Formula; Space group; System; Functional; Result
(010)-oriented AlB3N3P surface; #8; slab thickness = 5.6 Å; DFT (PBEsol); "mean distance to the nearest neighbour 1.546 Å; distance between the film's outermost nuclei 4.827 Å; shortest distance between two atoms 1.356 Å"
MoReS4; #12; two-dimensional structure, 1 monolayer; PBE+D3(BJ); "mean distance to the nearest neighbour 2.391 Å; height between the outermost atoms 3.304 Å; lattice constant a 3.101 Å; lattice constant b 5.494 Å"